Carbon incorporated on the oxygen sublattice in magnesium oxide (space group Fm-3m) (charge +3, spin 1/2, about Cs symmetry, nucleus: Mg with 5 O at 1.96 to 2.15 Å and 1 C at 2.19 Å, 2.19 Å from the atom with the most spin, mean of 2 alike) was studied in r2SCAN on HSE06 geometries (remark: this charge is never the stable one; the isotropic part lacks core polarization), where its isotropic part of the ²⁵Mg hyperfine tensor equals 0.19 MHz and its anisotropic ²⁵Mg hyperfine coupling constant b (A∥ = a + 2b) equals -0.60 MHz.

A complex of a vacancy on the zinc sublattice and magnesium incorporated on the zinc sublattice in wurtzite zinc oxide (space group P6_3mc) (charge -1, spin 1/2, about Cs symmetry, nucleus: Mg with 4 O at 1.88 to 1.98 Å, part of the defect, 3.36 Å from the atom with the most spin) was studied in HSE06 (remark: the isotropic part lacks core polarization), where its isotropic part of the ²⁵Mg hyperfine tensor equals 0.08 MHz and its anisotropic ²⁵Mg hyperfine coupling constant b (A∥ = a + 2b) equals -0.10 MHz.

Magnesium incorporated on the aluminum sublattice in wurtzite aluminum nitride (space group P6_3mc) (charge 0, spin 1/2, about C3v symmetry, nucleus: Mg with 4 N at 1.99 to 2.25 Å, part of the defect, 2.25 Å from the atom with the most spin) was studied in r2SCAN on HSE06 geometries (remark: the isotropic part lacks core polarization), where its isotropic part of the ²⁵Mg hyperfine tensor equals 6.74 MHz and its anisotropic ²⁵Mg hyperfine coupling constant b (A∥ = a + 2b) equals -1.47 MHz.

A complex of a vacancy on the indium sublattice and magnesium incorporated on the indium sublattice in bixbyite indium oxide (charge 0, spin 1, on the In site with 6 O at a mean 2.18 Å and the In site with 6 O at a mean 2.19 Å, about C1 symmetry, nucleus: Mg with 5 O at 2.00 to 2.16 Å, part of the defect, 2.84 Å from the atom with the most spin) was studied in PBEsol on HSE06 geometries (remark: the isotropic part lacks core polarization), where its isotropic part of the ²⁵Mg hyperfine tensor equals 0.07 MHz and its anisotropic ²⁵Mg hyperfine coupling constant b (A∥ = a + 2b) equals -0.15 MHz.

Within r2SCAN on HSE06 geometries, a complex of a vacancy on the nitrogen sublattice and magnesium incorporated on the gallium sublattice in alpha-gallium nitride (charge +1, spin 1/2, about Cs symmetry, nucleus: Mg with 3 N at 1.99 to 2.01 Å, part of the defect, 3.44 Å from the atom with the most spin) (remark: this charge is never the stable one; the isotropic part lacks core polarization) is found to have an isotropic part of the ²⁵Mg hyperfine tensor of -3.44 MHz and an anisotropic ²⁵Mg hyperfine coupling constant b (A∥ = a + 2b) of -1.35 MHz.

Substitutional magnesium in diamond cubic silicon (charge -1, spin 1/2, about C3v symmetry, nucleus: Mg with 4 Si at 2.49 to 2.66 Å, part of the defect, 2.66 Å from the atom with the most spin) was studied in HSE06 (remark: the isotropic part lacks core polarization), where its isotropic part of the ²⁵Mg hyperfine tensor equals 3.52 MHz and its anisotropic ²⁵Mg hyperfine coupling constant b (A∥ = a + 2b) equals -3.13 MHz.

Within DD-PBE0 on HSE06 geometries, substitutional magnesium in diamond (carbon) (charge 0, spin 1, about C3v symmetry, nucleus: Mg with 12 C at 1.83 to 2.56 Å, part of the defect, 1.86 Å from the atom with the most spin) (remark: the isotropic part lacks core polarization) is found to have an isotropic part of the ²⁵Mg hyperfine tensor of 10.5 MHz and an anisotropic ²⁵Mg hyperfine coupling constant b (A∥ = a + 2b) of 3.71 MHz.

Within r2SCAN on HSE06 geometries, magnesium incorporated on the zirconium sublattice in monoclinic zirconia (space group P2_1/c) (charge -1, spin 1/2, about C1 symmetry, nucleus: Mg with 6 O at 2.02 to 2.23 Å, part of the defect, 2.18 Å from the atom with the most spin) (remark: this charge is never the stable one; the isotropic part lacks core polarization) is found to have an isotropic part of the ²⁵Mg hyperfine tensor of 2.00 MHz and an anisotropic ²⁵Mg hyperfine coupling constant b (A∥ = a + 2b) of -0.20 MHz.

Magnesium incorporated on the titanium sublattice in anatase titanium dioxide (space group I4_1/amd) (charge -1, spin 1/2, about C2v symmetry, nucleus: Mg with 6 O at 2.01 to 2.18 Å, part of the defect, 2.18 Å from the atom with the most spin) was studied in HSE06 (remark: this charge is never the stable one; the isotropic part lacks core polarization), where its isotropic part of the ²⁵Mg hyperfine tensor equals 1.48 MHz and its anisotropic ²⁵Mg hyperfine coupling constant b (A∥ = a + 2b) equals -0.26 MHz.

C on O's site next to Mg on Si's site in alpha-quartz SiO2 (space group P3221) (charge -1, spin 1/2, about C1 symmetry, nucleus: Mg with 3 O at 1.85 to 2.41 Å and 1 C at 2.06 Å, part of the defect, 2.06 Å from the atom with the most spin) was studied in HSE06 (remark: the isotropic part lacks core polarization), where its isotropic part of the ²⁵Mg hyperfine tensor equals 8.44 MHz and its anisotropic ²⁵Mg hyperfine coupling constant b (A∥ = a + 2b) equals -0.33 MHz.

A complex of a hydrogen interstitial defect and magnesium incorporated on the aluminum sublattice in alpha-alumina (charge -1, spin 1/2, about C3 symmetry, nucleus: Mg with 1 H at 1.90 Å and 6 O at 1.99 to 2.07 Å, part of the defect, 1.9 Å from the atom with the most spin) was studied in HSE06 (remark: this charge is never the stable one; the isotropic part lacks core polarization), where its isotropic part of the ²⁵Mg hyperfine tensor equals 1.96 MHz and its anisotropic ²⁵Mg hyperfine coupling constant b (A∥ = a + 2b) equals -1.02 MHz.

A complex of a native oxygen interstitial and magnesium incorporated on the zinc sublattice in IGZO (space group P2/m) (Ga and Zn ordered in rows, charge +1, spin 1/2, about Cs symmetry, nucleus: Mg with 6 O at 1.97 to 2.13 Å, part of the defect, 2.12 Å from the atom with the most spin) was studied in HSE06 (remark: the isotropic part lacks core polarization), where its isotropic part of the ²⁵Mg hyperfine tensor equals 2.38 MHz and its anisotropic ²⁵Mg hyperfine coupling constant b (A∥ = a + 2b) equals -0.25 MHz.

Within PBEsol on HSE06 geometries, a complex of a hydrogen interstitial defect and magnesium incorporated on the gallium sublattice in β-gallium oxide (charge +1, spin 1/2, on the Ga site with 6 O at a mean 2.00 Å, about C1 symmetry, nucleus: Mg with 6 O at 1.97 to 2.18 Å, part of the defect, 2.13 Å from the atom with the most spin) (remark: the isotropic part lacks core polarization) is found to have an isotropic part of the ²⁵Mg hyperfine tensor of 1.93 MHz and an anisotropic ²⁵Mg hyperfine coupling constant b (A∥ = a + 2b) of -0.16 MHz.

A complex of a vacancy on the carbon sublattice and magnesium incorporated on the silicon sublattice in 4H-silicon carbide (4H polytype, charge -1, spin 1/2, on the hexagonal site of C and the quasi-cubic site of Si, about Cs symmetry, nucleus: Mg with 3 C at 2.09 to 2.12 Å, part of the defect, 3.0 Å from the atom with the most spin) was studied in r2SCAN on HSE06 geometries (remark: the isotropic part lacks core polarization), where its isotropic part of the ²⁵Mg hyperfine tensor equals 1.46 MHz and its anisotropic ²⁵Mg hyperfine coupling constant b (A∥ = a + 2b) equals -0.34 MHz.

A complex of a vacancy on the oxygen sublattice and magnesium incorporated on the hafnium sublattice in monoclinic hafnium oxide (charge -1, spin 1/2, on the O site with 3 Hf at a mean 2.08 Å, about C1 symmetry, nucleus: Mg with 6 O at 2.03 to 2.33 Å, part of the defect, 4.15 Å from the atom with the most spin) was studied in HSE06 (remark: the isotropic part lacks core polarization), where its isotropic part of the ²⁵Mg hyperfine tensor equals -3.60 MHz and its anisotropic ²⁵Mg hyperfine coupling constant b (A∥ = a + 2b) equals -0.46 MHz.

A complex of a vacancy on the nitrogen sublattice and magnesium incorporated on the silicon sublattice in β-silicon nitride (charge -2, spin 1/2, on the N site with 3 Si at a mean 1.73 Å, about Cs symmetry, nucleus: Mg with 3 N at 1.99 to 2.00 Å, part of the defect, 2.72 Å from the atom with the most spin) was studied in r2SCAN on HSE06 geometries (remark: the isotropic part lacks core polarization), where its isotropic part of the ²⁵Mg hyperfine tensor equals 1.16 MHz and its anisotropic ²⁵Mg hyperfine coupling constant b (A∥ = a + 2b) equals -1.14 MHz.